RPBE on rescaled r²SCAN geometries run on CuAl2 [I4/mcm], interstitial fluorine atom, at 1 bar F2, assuming no compound formation (remark: not checked against measurements; beyond the dilute limit, so only a formal value) finished: log10 of the fluorine solubility (atoms per host atom) at 100 °C = 31.0, log10 of the fluorine solubility (atoms per host atom) at 400 °C = 15.2, log10 of the fluorine solubility (atoms per host atom) at 800 °C = 7.9
PBEsol on rescaled r²SCAN geometries run on W [Im-3m], interstitial F, under 1 bar of F2, if no compound forms (remark: not checked against measurements) finished: log10 of the fluorine solubility (atoms per host atom) at 100 °C = -44.1, log10 of the fluorine solubility (atoms per host atom) at 400 °C = -26.2, log10 of the fluorine solubility (atoms per host atom) at 800 °C = -17.9